DFT results

Task: estimate the HSE06+D3 result for a two-dimensional (2D) nanosheet of Se2Sn [R-3m, #166] (5 layers).
Answer: conduction band minimum below the vacuum level 5.3 eV
In experiments on Se2Sn (P-3m1), the electron affinity is 5.18 eV (n-type).